Formula  Symmetry  System  Functional  Result
B5 Be1 Lu3  #189  -  r2SCAN, from the optical spectrum  intraband plasma frequency 4.86 eV
Ce1 N1 Pt1  #166  -  r²SCAN  mass density 10.37 g/cc; crystal binding energy relative to isolated atoms 5.79 eV/atom; density of states at the Fermi level 0.336 per eV per atom
As1 Na2 Sb1 Se4  #1  -  HISS  band gap calculated with HISS 1.73 eV; computed HISS minimum direct gap minus fundamental gap 0.00 eV
CaIn8  Fmmm  -  r²SCAN  ΔE_f -0.16 eV/atom
TiW2B4  Immm  wavelength: 633, thickness: 10  PBEsol, from the optical spectrum  intraband plasma frequency 5.92 eV
Cu1 Pt1 Sn2  #164  -  r²SCAN  mass density 10.56 g/cc; E_compound − E_competing phases 7 meV atom⁻¹; crystal binding energy relative to isolated atoms 4.35 eV/atom; density of states at the Fermi level 0.34 per eV per atom
V2ZnC MAX phase  -  -  GGA-PBEsol  resistivity ρ at 300 K 49.2 uOhm cm
Ba1 Ca1 O6 Si2  #123  -  r²SCAN  ΔE_f -2.89 eV/atom